DFT results

## tetragonal BaLa2Mg3 (P4/mmm)
r2SCAN results
average Ba Bader charge: 0.88 e
average La Bader charge: 0.64 e
average Mg Bader charge: -0.72 e

## monoclinic SrAg2SnSe2S2 (C2)
r²SCAN+rVV10 results
average Ag Bader charge: 0.34 e
average Sr Bader charge: 1.59 e
average Sn Bader charge: 1.43 e
average Se Bader charge: -0.87 e
average S Bader charge: -0.98 e

## triclinic Ag3HgVO4 (P1)
r²SCAN+U results
average Ag Bader charge: 0.51 e
average Hg Bader charge: 0.48 e
average V Bader charge: 2.24 e
average O Bader charge: -1.07 e

## triclinic C6H10NO5P (P-1)
r²SCAN+rVV10 results
average C Bader charge: 0.26 e
average H Bader charge: 0.32 e
average P Bader charge: 3.87 e
average O Bader charge: -1.45 e
average N Bader charge: -1.37 e

## tetragonal Sc2MgAg2Au2In (P-4m2)
r2SCAN results
average Sc Bader charge: 1.61 e
average Mg Bader charge: 1.58 e
average Ag Bader charge: -0.85 e
average Au Bader charge: -1.66 e
average In Bader charge: 0.23 e

## tetragonal Mn2Pd9Te (P4/mmm)
r2SCAN results
average Mn Bader charge: 0.97 e
average Pd Bader charge: -0.25 e
average Te Bader charge: 0.35 e

## tetragonal BaCa2Cu (P4/mmm)
r2SCAN results
average Ba Bader charge: 0.32 e
average Ca Bader charge: 0.77 e
average Cu Bader charge: -1.85 e

## tetragonal FeRh5Zn2 (I4/mmm)
r2SCAN results
average Fe Bader charge: 0.80 e
average Rh Bader charge: -0.32 e
average Zn Bader charge: 0.40 e